Calculated properties

- Ag4Pd2InSb (Immm): MS-PBEl (remark: doubtful: the cell and its end members may not have kept one structure) formation energy referenced to the I4/mmm phases of Ag₆InSb and Pd₆InSb -29.00 meV per atom